PET-MAD-S 1.6 (machine-learned potential) gives Nb4AsP3 [Cc] (Cc order with 50% unlike pairs) an enthalpy of formation of -1.02 eV/atom.
HSE06+D3(BJ) gives InS [P-6m2] a theoretical direct band gap of 1.703 eV. When InS (β, orthorhombic) is measured, the smallest direct gap is 2.58 eV.
PBE predicts that Hf2Zr2C3N [R-3m] (biaxial ε_∥ = -0.8%, (10-10) plane) has a mean atomic volume of 12.4 Å^3/atom.
rev-vdW-DF2 gives Y2Sc2GaN5 [R3m] a theoretical direct band gap of 1.097 eV.
PBEsol gives β-Y2Si2O7 [C2/m] an enthalpy of formation of -3.34 eV/atom.
MACE-MPA-0 (machine-learned potential) gives ordered In0.5Ga0.5YN2 [Pm] an enthalpy of formation of -0.82 eV/atom.
vdW-DF-C09 gives BaMnAsCl [Cm] (+2.4% biaxial strain in the (001) plane) a mean atomic volume of 28.4 Å^3/atom.
vdW-DF-C09 gives LaAg [Pm-3m] a near-Fermi-level density of states (DOS, window half-width ≈ 0.2 eV) of 1.062 states/eV per atom and a Fermi velocity averaged over the Fermi surface of 4.806 10⁵ m/s.